DFT results

rhombohedral Al1 Ge1 O3 [R-3]; HSE; theoretical energy gap 1.76 eV
orthorhombic S3 Sr1 V1 [Cmc2_1]; r²SCAN; theoretical energy gap 0.80 eV